Simulation summary

At the r2SCAN+rVV10 level, calcium manganese iridium oxide (CaMnIrO6) (P21) shows a theoretical band gap of 0.0 eV.